Calculated properties

When O_i at the fcc Rh asymmetric Σ75 (3 -4 0)/(2 -11 10) GB (52.2° misorientation) (site ranked 84 of 164 from the most stable by a learned potential, 0.92 solute atoms per nm²) is calculated with r2SCAN, the minimum O–Rh separation is 1.94 Å, the Bader charge of the O solute is -0.88 e and the volume of the O solute's Voronoi cell is 10.9 Å3.
When an isolated pair of neutral Ta and Os atoms (lowest electronic state found, relative to the separate atoms) is calculated with scalar-relativistic Hartree-Fock (remark: not checked against measurements), the energy relative to the separated atoms at R = 1 Å is 272.6 eV.